{"formula": "Ca2PdGe", "sg": "Amm2", "xc": "SCAN+rVV10", "mean density of states in a window of roughly ±0.2 eV centred on EF [states/eV per atom]": 0.568, "average Fermi velocity [10⁵ m/s]": 4.171}
{"formula": "NiSe6Br2", "sg": "P-1", "xc": "r2SCAN+rVV10", "crystallographic density Dx [g cm⁻³]": 4.921, "mean nearest-neighbour distance [Å]": 2.313, "cell parameter a [Å]": 4.319, "b lattice parameter [Å]": 7.547, "c lattice constant [Å]": 7.989, "⟨dNN⟩ (Ni site, 4-fold coordination) [Å]": 2.305}
{"formula": "In3GaAlAs5", "sg": "Cm", "xc": "HSE06 hybrid DFT", "atomic volume [Å³/atom]": 26.1}
{"formula": "ordered In0.2Ga0.8Sb", "sg": "R3m", "case": "biaxially strained by +2.4% in the (0001) plane", "xc": "PBE0", "remark": "doubtful", "theoretical minimum vertical band gap [eV]": 0.667}
{"formula": "SrMgCdAs2O8", "sg": "R3", "xc": "WC", "theoretical band gap [eV]": 2.67}
{"formula": "SrNiAuCd", "sg": "R3m", "xc": "HSE12", "mean density of states in a window of roughly ±0.2 eV centred on EF [states/eV per atom]": 0.368, "average Fermi velocity [10⁵ m/s]": 7.881}
{"formula": "Li4CaSb2", "sg": "R-3m", "xc": "r2SCANh", "theoretical minimum vertical band gap [eV]": 2.423}
{"formula": "PtCu2Al", "sg": "P4/mmm", "xc": "BEEF-vdW", "E_form [eV per atom]": -0.45}
{"formula": "In3BP4", "sg": "P-4m2", "xc": "TM", "remark": "doubtful: the gap is so narrow that the bands may be inverted", "harmonic mean of the directional hole effective masses [m₀]": 0.167}
{"formula": "NaAgLi2ZrO4", "sg": "Cm", "xc": "RS-DDH", "theoretical band gap [eV]": 3.89}
{"formula": "V2Al3", "sg": "C2/m", "xc": "r2SCAN meta-GGA", "atomic volume [Å³/atom]": 14.3}
{"formula": "ordered Ta0.25Nb0.75AsP", "sg": "P1", "xc": "PET-MAD-S 1.6 (machine-learned potential)", "shear modulus (VRH average) [GPa]": 78.53, "E_VRH [GPa]": 194.4, "Γ-point frequency of the computational cell's topmost phonon branch [cm^-1]": 339.3, "E_mix (ref. NbAsP and TaAsP, both C2/m) [meV atom⁻¹]": 0.487, "VRH Poisson's ratio": 0.238, "polycrystalline longitudinal sound velocity [km/s]": 5.668}